First-principles data

When Fe migration by the vacancy mechanism in hexagonal La2O3 (space group P-3m1) (path: the lowest for long-range travel within one plane, on La's site, paired with a vacancy of La, charge -3) is calculated with PBEsol (remark: a rival form or path lies close; not checked against measurements), the pressure derivative of the migration barrier, dE_m/dP is 6.5 Å3. We ran r2SCAN+rVV10 on ZrO$_{2}$:Ce (Pca2₁, Ce on 12.5% of cation sites) ((001) film at +2% biaxial strain, one quasi-random Zr28Ce4O64 cell) and found that its mean Z* of Ce is 5.54 e, its mean Z* of Zr is 5.43 e and its mean Z* of O is -2.72 e. We ran transition-state theory on r2SCAN+rVV10 on the reaction H2 → H* + H* (with one H going to the surface's O) on Mo(110) + (2×1)-O(3-fold hollow) at θ = 1/2 (1.12 nm² cell, gas at 10 Pa) (remark: this method missed its lab check on barriers; the product can fall back, so it assumes a further step that takes 1 s; with estimated vibrations) and found that its log10(net TOF / s⁻¹) at 150 °C, without competing reactions is -7.3, its log10(net TOF / s⁻¹) at 250 °C, without competing reactions is -7.9, its log10(net TOF / s⁻¹) at 350 °C, without competing reactions is -8.4 and its log10(net TOF / s⁻¹) at 450 °C, without competing reactions is -8.7. We ran RPBE//rev-vdW-DF2 on CH2C(CH2)NH adsorbed on Ni/Si-terminated NiSi(010) (axes b < a < c) (remark: the same calculation in rev-vdW-DF2 missed its lab check) and found that its ΔE$_{f}$ (vs. CH$_{4}$(g), NH$_{3}$(g), H$_{2}$(g)) is 3.16 eV. We ran binary-encounter-Bethe (BEB) theory on Hartree-Fock orbitals with an ωB97M-V threshold on gaseous TaF5(OH2) (name: aquapentafluorotantalum) (remark: not checked against measurements; its ionization threshold is unsure; Hartree-Fock's electronic state may differ from DFT's) and found that its total electron-impact ionization cross section at the peak is 9.97 Å² and its position of the maximum in the electron ionisation cross-section is 121 eV. We ran r²SCAN on an O vacancy near the interface of amorphous SiO2 on amorphous InGaZnO4 (model 2) (6.6 Å into the amorphous InGaZnO4 from interface 1, at a site bonded to 3 Ga + 1 In) (remark: one site in one model; one charge is only metastable; the glass itself may hold the carrier; a nearby site is lower; a lower state of another sort isn't counted; a lower structure may be missing; the same calculation in HSE06 missed its lab check) and found that its defect level (+2/+1) above E$_{V}$ of a-InGaZnO$_{4}$ is 1.67 eV. When alpha′-Ag$_{3}$In is calculated with PBEsol (remark: not checked against measurements), the product of bulk resistivity and electron mean free path, ρ₀λ, for constant mean free path is 9.00 ×10⁻¹⁶ Ω m². We ran r2SCAN+rVV10 on H$_{2}$O/Rh(111), clean surface (coverage 1.01 per nm², intact) (remark: this method missed its lab check) and found that its binding energy to the surface (negative if bound) is -0.64 eV. We ran r2SCAN-D4/SMD//B3LYP-D4 on water attack on Ge(SiH$_{3}$)$_{2}$(OH)–H (molecular model of SiGe) with Ge–H bond scission in the aqueous phase (3 further explicit waters, in pure water, direct path with no adduct) (remark: this method missed its lab check; the change with temperature is unreliable; ωB97M-V's barriers for Ge and SiGe are far above those from measured etch rates) and found that its base-10 logarithm of the per-bond Eyring rate (s⁻¹) in neat water at 80 °C is -9.0 and its base-10 logarithm of the per-bond Eyring rate (s⁻¹) in neat water at 160 °C is -6.6. When H loss from COH* to give CO* and H* on the N-terminated (10$\bar{1}$1) facet of epsilon-TaN is calculated with r2SCAN+rVV10//rev-vdW-DF2 (remark: not checked against measurements), the ΔE$_{rxn}$ (species adsorbed separately) is -1.15 eV. When 3-atom gold cluster on the (111) surface of aluminum (unreacted with the surface) is calculated with r2SCAN+rVV10 (remark: this method missed its lab check), the energy of the heaped or upright form less the flat-lying form is 1.04 eV. When vacancy-mediated migration of Au in TiSi$_{2}$ (space group Fddd) (on Si's site, paired with a vacancy of Si, axes a < b < c) is calculated with r²SCAN (remark: this method missed its lab check), the diffusion activation energy at constant vacancy concentration is 0.37 eV. When bis(ethylcyclopentadienyl)ruthenium adsorbed on a full inhibitor layer of HCOOH (bound by HCOOH + NH2* → CHO2* + NH3; 4.3 per nm²), less one molecule per cell, on NH$_{2}$/NH-terminated amorphous Si$_{3}$N$_{4}$ (4.3 NH$_{2}$/nm², 4.3 NH/nm²) (1.16 nm² cell) is calculated with transition-state theory on HSE06-D3(BJ)//r2SCAN+rVV10 (remark: not checked against measurements; crowded by its periodic images; one patch of a glass that a learned potential made; the slab has a lower form; with estimated vibrations), the Arrhenius activation energy of molecular desorption at 250 °C is 1.00 eV, the log10 of the molecular desorption rate constant in s⁻¹ at 150 °C is 6.4, the log10 of the molecular desorption rate constant in s⁻¹ at 250 °C is 8.6 and the log10 of the molecular desorption rate constant in s⁻¹ at 350 °C is 10.2. We ran DD-PBE0 on HSE06 geometries on a N-for-O substitution next to a missing O atom (NO–VO) in zincite (ZnO) (charge 0, spin 1/2, about Cs symmetry, nucleus: Zn with 3 O at 1.93 to 1.98 Å, 3.37 Å from the atom with the most spin) (remark: this charge is never the stable one) and found that its C$_{Q}$(⁶⁷Zn) is 40.6 MHz and its atomic spin population (Voronoi partitioning) is 0.134 electrons. When the aqueous reaction of H$_{3}$PO$_{4}$ with SiF$_{3}$–NHSiH$_{3}$ (a molecular model of silicon nitride) to cleave the Si–N linkage (3 further explicit waters, etchant at 1 mol/L, associative path) is calculated with LC-ωPBE-D3(BJ)/SMD//B3LYP-D4 (remark: this method missed its lab check), the Gibbs energy ΔG at 25 °C of the third intermediate (an adduct) referenced to infinitely separated reactants is -40.9 kJ/mol, the Gibbs energy of the fourth transition state relative to the separated reactants (Si-N breaks and 3 H transfers, 25 °C) is 6.3 kJ/mol and the Gibbs free energy of the product complex relative to the separated reactants at 25 °C is -47.2 kJ/mol. When a C-for-O substitution next to a Si-for-Ga substitution (CO–SiGa) in monoclinic Ga$_{2}$O$_{3}$ (in its lowest form at each charge) is calculated with r²SCAN (remark: the pair may not be bound; not checked against measurements), the algebraically smallest eigenvalue of P$_{ij}$, the elastic dipole tensor, in the +1 charge state with E$_{F}$ at the valence-band edge (positive if the crystal expands) is -12.4 eV, the P$_{2}$ (principal elastic dipole components ordered P$_{1}$ ≤ P$_{2}$ ≤ P$_{3}$, positive = expansive), q = +1, E$_{F}$ = E$_{VBM}$ is 4.3 eV and the largest eigenvalue of the defect force-dipole tensor at charge +1, with the Fermi level at the valence band edge (positive when the defect expands the lattice) is 5.3 eV. When interstitial O in diamond cubic Si (space group Fd-3m) (in the lowest form on its migration path) is calculated with DD-r2SCAN (remark: the same calculation in r2SCAN missed its lab check), the lowest eigenvalue of the elastic dipole tensor in charge state 0 (positive for lattice expansion) is 2.4 eV, the intermediate eigenvalue of the elastic dipole tensor in charge state 0 (positive for lattice expansion) is 2.4 eV and the largest principal value of the elastic dipole tensor in charge state 0 (positive for lattice expansion) is 18.0 eV. When the Al(111)/NiAl(110) interface (fcc/CsCl structure) (listed from the bottom up, matched at 10:6 surface cells, strained by up to 0.7%, each crystal's close-packed rows turned from the last one's by 19°) is calculated with r2SCAN + Landauer transport (remark: this method missed its lab check on sharp joins of pure metals; an idealized interface), the RA is 0.606 fΩ m², the electron reflection coefficient R (mean), bottom Al side incidence is 50.4 %, the mean electron reflection probability for incidence from the upper NiAl is 33.4 % and the areal Landauer conductance is 0.6915 ×10¹⁵ S/m². We ran PBEsol on r2SCAN+rVV10 geometries on an unsupported 8-cation-layer HfO$_{2}$ ($\bar{1}$01) slab cleaved from the monoclinic P21/c phase (with 2 × (O replaced by 2 F) on each face per 35 Å² cell) (remark: not checked against measurements) and found that its surface energy per unit area (mean of both faces, relative to the crystal and free HF and H2O at 0 K) is -0.42 J/m^2, its E$_{form}$ referenced to monoclinic P21/c bulk and free molecular HF and H$_{2}$O at 0 K is -112.8 meV per cation, its surface reaction energy for HF on the bare film, per O swapped for 2 F with H$_{2}$O eliminated (negative if downhill) is -2.070 eV and its absolute vacuum-level difference between the two surfaces is 0.00 eV. When H-for-O substitution in the amorphous HfO$_{2}$ layer of an Pt(111)-electrode stack (1.9 Å from the electrode's outer plane at interface 1, at a site bonded to 2 Hf + 1 Pt, 9.9×10¹³ per cm²) is calculated with LAK (remark: one site in one model; the defect moves or rebonds away from this site; includes a wider rearrangement of the stack; run without spin; not checked against measurements), the E$_{form}$ (E$_{F}$ = electrode Fermi level, μ referenced to molecular H$_{2}$ and O$_{2}$) is 1.67 eV. When the reaction Ru(tmm)(CO)3 → Ru(tmm)(CO)2* + CO (Ru(tmm)(CO)3 = tricarbonyl(trimethylenemethane)ruthenium) on amorphous InGaZnO4 with 6.9 OH per nm² (1.16 nm² cell) is calculated with rev-vdW-DF2//r2SCAN+rVV10 (remark: not checked against measurements; one patch of a glass that a learned potential made; the slab has a lower form), the ΔE, separated reactants → adsorbed products is 0.54 eV, the ΔE, separated reactants → separated products is 0.63 eV and the E$_{des}$ of the gaseous product is 0.09 eV. We ran scalar-relativistic MP2 on an isolated neutral Ge–Ta atom pair (lowest electronic state found, relative to the separate atoms) (remark: not checked against measurements; lacks spin-orbit coupling, which matters here) and found that its interatomic potential at 1 Å is 174.6 eV, its interatomic potential at 1.1 Å is 109.5 eV, its interatomic potential at 1.2 Å is 69.09 eV, its interatomic potential at 1.3 Å is 43.71 eV, its interatomic potential at 1.4 Å is 27.63 eV and its interatomic potential at 1.5 Å is 17.16 eV. We ran B2GP-PLYP-D3(BJ)//ωB97X-D3(BJ) on electron attachment to an isolated ZnH(NH$_{2}$) molecule with dissociation into neutral ZnH and the NH$_{2}$⁻ anion (remark: not checked against measurements) and found that its thermochemical threshold at 0 K is 2.96 eV. We ran ωB97M-V//ωB97X-D3(BJ) on the removal of one iodine atom from an isolated GeOI molecule to leave GeO (remark: not checked against measurements) and found that its dissociation energy at 0 K is 0.20 eV.